Simulation summary

Q: What does HSE06 on r²SCAN geometries give for an O atom (bonded to 2 In and 2 Zn; 3.26 Å from the defect) at an O vacancy (charge +2; the missing O was bonded to 1 In and 3 Zn; nearest metals Zn at 2.0 Å, Zn at 2.3 Å, In at 2.6 Å, Zn at 2.7 Å and Zn at 3.3 Å) in indium zinc oxide (amorphous, 1 In per 3 Zn) (remark: such values missed their lab check; a learned potential made the glass; the sign means little, as η is near 1)?
A: The ¹⁷O quadrupole coupling constant (C_Q) is 3.91 MHz.

Task: estimate the r²SCAN result for an O atom (bonded to 1 Ga and 2 Zn; 3.06 Å from the defect) at an O vacancy (charge 0; the missing O was bonded to 1 In, 1 Ga and 1 Zn; nearest metals Zn at 1.4 Å, Ga at 1.7 Å, In at 1.9 Å, Zn at 2.8 Å and Zn at 3.4 Å) in underdense amorphous InGaZnO₄ of density 5.53 g/cm³ (remark: not checked against measurements; a learned potential made the glass; with the core hole its sign may differ).
Answer: initial-state oxygen 1s core-electron binding energy minus its mean value in the film without defects -0.15 eV and O 1s BE shift (initial state only, same atom, defective minus pristine) 0.03 eV

Q: What does optB88-vdW//rev-vdW-DF2 give for an adlayer of tmeda on Ni(111) (1.32 nm² cell, tmeda: tetramethylethylenediamine) (remark: not checked against measurements)?
A: The mean energy of adsorption per adsorbed species at 0.8 nm⁻² (more negative = stronger binding, zero = unbound) is -1.81 eV, the mean energy of adsorption per adsorbed species at 1.5 nm⁻² (more negative = stronger binding, zero = unbound) is -1.62 eV, the mean energy of adsorption per adsorbed species at 2.3 nm⁻² (more negative = stronger binding, zero = unbound) is -1.33 eV and the mean energy of adsorption per adsorbed species at 3.0 nm⁻² (more negative = stronger binding, zero = unbound) is -1.21 eV.

Task: estimate the r²SCAN result for TaOsTe₄ (space group Pmn2₁) (a is the shortest and c the longest lattice vector) (remark: without dispersion, so weakly bound layers or chains may lie too far apart).
Answer: lattice constant a 3.777 Å, length of lattice vector b 12.452 Å and unit cell dimension c 14.016 Å

Task: estimate the r²SCAN with semicore states result for an O atom (bonded to 3 In at 2.07 to 2.12 Å) in amorphous mixed oxide of indium, gallium and zinc in the atomic proportions 2:2:1 (melt-quench model no. 2, without defects) (remark: such values missed their lab check; a learned potential made the glass).
Answer: ¹⁷O quadrupole coupling constant (C_Q) 2.72 MHz

Task: estimate the B2GP-PLYP-D3(BJ)//ωB97X-D3(BJ) result for the gas-phase dissociative electron attachment e⁻ + SiMeF → SiMe⁻ + F (remark: not checked against measurements).
Answer: 0 K thermochemical threshold energy 5.51 eV

Q: What does ωB97M-V//ωB97X-D3(BJ) give for gaseous RhMe2 (name: dimethylrhodium) (remark: not checked against measurements; a ground state's spin is unsure)?
A: The adiabatic ionization energy (AIE) is 8.02 eV.

Q: What does B2GP-PLYP-D3(BJ)//ωB97X-D3(BJ) give for the gas-phase dipolar dissociation e⁻ + MoH(CO)₅ → MoH(CO)₄⁻ + CO⁺ + e⁻ (remark: not checked against measurements)?
A: The 0 K thermochemical threshold energy is 12.40 eV.

Q: What does r²SCAN give for Ce-doped polar orthorhombic Hf₀.₅Zr₀.₅O₂ (Pca2₁) with Ce on 12.5% of cation sites (film orientation (001), biaxial strain +2%, alloy model: one Hf₁₄Zr₁₄Ce₄O₆₄ SQS, domain state: single, tensor axes: 1 = long axis, 3 = P direction from the fluorite reference) (remark: not checked against measurements)?
A: The effective piezoelectric coefficient d33,f of a clamped film along the film normal is -6.96 pm/V.

Q: What does PBEsol + non-self-consistent spin-orbit coupling on rescaled r²SCAN geometries give for a suspended (110)-oriented film, 0.67 nm in thickness, of Mo (space group Im3̄m) (3 atomic layers thick, [001] transport direction, T = 300 K) (remark: not checked against measurements)?
A: The ballistic Landauer conductance per width is 12.7 G₀/nm, the Sharvin conductance per unit cross section GSh/A is 1.48 ×10¹⁵ S/m², the ballistic G/A as a fraction of the bulk value is 1.14 and the bulk-normalized conductivity (CRTA, same τ as bulk) is 0.922.

Q: What does PBE0-D3(BJ)//ωB97X-D3(BJ) give for gaseous SiI(NMe2)2 (name: bis(dimethylamido)iodosilicon) (remark: not checked against measurements)?
A: The VIE is 6.98 eV, the adiabatic ionization energy (AIE) is 5.84 eV, the vertical electron affinity EA_v is 0.85 eV, the electron affinity E(optimized neutral) − E(optimized anion) is 1.84 eV and the anion vertical detachment energy is 2.65 eV.

Task: estimate the r²SCAN+rVV10 result for the reaction SiH2Cl2 → SiH2Cl* + Cl* (dissociative adsorption) on bare Cu(111) facet (surface cell area 0.88 nm²).
Answer: TS bond length of the Si–Cl bond that is cleaved 2.74 Å and lower bound on the imaginary mode frequency at the first-order saddle point 211 cm⁻¹